(101) surface of α-cristobalite SiO₂ with 4.9 Q³ silanols/nm², band of the torsion of OH bonded to Si (one mode per cell) at the reacting site after the step O-SiH3* + H2O → O-SiH2(OH)* + H2 (earlier: SiH3(NiPr2) binds at O-H and loses NiPr2 as HNiPr2), in-plane cell area of 1.6 nm²
functional: DFT-PBEsol
remark: not checked against measurements; the product may have lower forms; less sure, as it couples to atoms that were held; rough, from few k-points
infrared intensity per cell, sum of the two in-plane polarizations: 18 km/mol

Nb₇P₄ (#12)
functional: r²SCAN+rVV10//rev-vdW-DF2
remark: not checked against measurements
enthalpy of formation at 298 K from solid Nb and black phosphorus (harmonic approximation): -0.991 eV atom⁻¹

Sr single atom on pristine 1H-phase WS₂ monolayer, free-standing
functional: HSE06+rVV10 on r²SCAN+rVV10 geometries
remark: the same calculation in r2SCAN+rVV10 missed its lab check
E_bind at the most favourable binding site, free-atom reference, positive when bound: 1.04 eV
E_TS (through-sheet penetration, free atom = 0): 7.79 eV

Co(CH₂CHCH₂)(CO)₃/CoAl(110) adsorption system (Al/Co-terminated, 6.3 CH₃/nm² preadsorbed), in-plane cell area 1.6 nm²
functional: r²SCAN+rVV10//rev-vdW-DF2
remark: the same calculation in rev-vdW-DF2 missed its lab check on clean surfaces; the program warned about an electronic state; the slab's lower magnetic state isn't used
adsorption energy, with more negative values meaning stronger binding: -0.47 eV

gas-phase reaction HfCp2Cl2 + Si(OH)3(Si(OH)3) → Hf(Si(OH)3)Cp2Cl + SiCl(OH)3, second reactant: a molecular model of an oxygen vacancy, which is an Si-Si bond; surface modeled: silica
functional: r²SCAN-D4//ωB97X-D3(BJ)
remark: not checked against measurements; another of the model's groups binds in the highest saddle, which may lie too low
activation enthalpy at 298 K relative to the separated reactants on the singlet surface: 112.3 kJ mol⁻¹

a-In-Ga-O (cation ratio In:Ga = 2:1), Ga atom (bonded to 4 O; 3.91 Å from the defect) at interstitial H (charge -1; as a hydroxyl; nearest metals Ga at 2.4 Å, In at 2.5 Å, Ga at 2.6 Å, In at 2.6 Å and In at 2.7 Å)
functional: LAK on r²SCAN geometries
remark: such values missed their lab check; a learned potential made the glass; metals trap two of the electrons, and in HSE06 such forms are almost never as stable as charge +1
⁷¹Ga quadrupolar coupling constant C_Q: 14.0 MHz

W adatom on free-standing single-layer hexagonal BN with a four-atom vacancy (one N plus its three nearest neighbours) whose 6 rim atoms are singly H-terminated, saddle-point geometry for through-sheet diffusion
functional: r²SCAN+rVV10
deformation energy of the sheet: 1.85 eV

wurtzite AlN, aluminum-site platinum (Pt(Al)), charge state -3, Pt relaxed off-center
functional: DFT (r2SCAN)
shortest Pt–N distance among the neighbors of Pt and of its initial site: 2.10 Å
stretching constant k(Pt–N) for the nearest N among atoms neighboring Pt or its starting site: 10.3 eV/Å²
interatomic distance from Pt to its 2nd nearest N among the neighbours of Pt and of its original site: 2.16 Å
Pt–N bond-stretching force constant k (2nd closest N among the neighbours of Pt and of its original site): 7.6 eV/Å²
shortest Pt–Al distance among the neighbors of Pt and of its initial site: 2.44 Å
stretching constant k(Pt–Al) for the nearest Al among atoms neighboring Pt or its starting site: 5.4 eV/Å²

zinc-blende InAs (F-43m), Si on As's site, charge -1, no free-carrier scattering, 1e20 defects/cm³
functional: r²SCAN + T-matrix and Boltzmann transport
remark: this method missed its lab check on dopants that give free carriers; the defect's scattering is probably a little low; the host's gap nearly or wholly closes in this functional
200 K lattice thermal conductivity: 32.2 W/mK
400 K lattice thermal conductivity: 15.0 W/mK
600 K lattice thermal conductivity: 9.24 W/mK

aqueous [Ru(C3H4N2)(H2O)5]³⁺, octahedral, doublet, ligand bound by 1 ring N, protonated at ring N; ligand, in any protonation state: imidazole
functional: B3LYP-D4/C-PCM with no outer waters
O–H bond length for the most positively charged H: 0.975 Å
zero-point energy correction: 534.5 kJ mol⁻¹
CN of Ru: 6

clean Si(001)-2×1, strained by −1.5% in its plane, neutral Sb atom on Si's site, 2.29 nm² cell
functional: r²SCAN+rVV10
remark: this method missed its lab check; may include the trapping of the dopant's carrier
segregation energy from layer 9 to layer 6, negative if favorable: -0.13 eV

zinc-blende Si₀.₅Ge₀.₅ (#216), missing silicon atom complexed with silicon-site boron (v(Si)–B(Si)), ordered alloy, charge state -1, Cs symmetry
functional: HSE06 at r²SCAN's lattice
remark: another spin is lower in r2SCAN
mean B–Ge distance over 3 neighbors of the defect B atom in a 64-site cell with one k-point: 2.127 Å

TiO₂:Zr (rutile, 1 Zr_Ti in 8 f.u.), film orientation (110), coherent with RuO₂ substrate, space group P1, ideal rutile basis with a ≤ b
functional: DFT-PBEsol
remark: not checked against measurements; functionals give different space groups; for one orientation of the dopants; undoped rutile TiO2 comes out much too soft; includes local shifts around the defects
average polar displacement of Ti along a: 0.027 Å
polar displacement parallel to b averaged over titanium sites: 0.017 Å
site-averaged Ti polar displacement δ_c: 0.026 Å

1.0×10²¹ cm⁻³ Te-doped SiC (polytype 4H, P63mc, Si-site dopant fraction 2.08%), uncharged dopants in a regular array, each on a hexagonal site next to 4 carbon atoms, r2SCAN lattice as before doping, 3m symmetry at the dopant, SOC ignored
functional: TASK on r²SCAN geometries
remark: not checked against measurements; another form is close in energy, and other methods may prefer it
computed mean in-gap impurity-band position ⟨E_IB⟩ − E_VBM: 1.99 eV
computed minimum energy E_min of the impurity-derived gap states (vs. VBM): 1.70 eV
computed high-energy edge of the impurity band in the forbidden gap, measured from the top of the valence band: 2.07 eV
degree of filling of the impurity band in the forbidden gap: 100 %
Te character of the in-gap impurity band: 33 %
contribution of the atoms neighboring Te to the in-gap impurity band: 34 %

clean (100) surface of tungsten, one impact of a neutral 25 eV He atom, target at 0 K, bombarded at normal incidence, line of incidence 0.77 Å from W in the surface plane and 1.23 Å from W 1.5 Å beneath it, depth zero at the highest host atom, negative on the vacuum side
functional: r²SCAN molecular dynamics
remark: one trajectory, not a mean
E_k(projectile) at t = 37.8 fs: 21.59 eV

bare RuAl(110), surface Ru atom (bonded to 6 Al and 4 Ru, and to C and Al of the adsorbate; 0.2 Å above the adsorbate-free surface's top heavy atom) beside intact adsorbed AlEt3, coverage 1.00 per nm²
functional: r²SCAN ΔSCF on r²SCAN+rVV10 geometries
remark: its lab check passed, but had no case like this
Ru 3d5/2 binding energy shift relative to the substrate peak: 0.26 eV
initial-state contribution to the Ru 3d5/2 core-level shift relative to the substrate peak: 0.24 eV
Ru 3d5/2 XPS shift due to final-state effects, measured from the substrate's own peak: 0.02 eV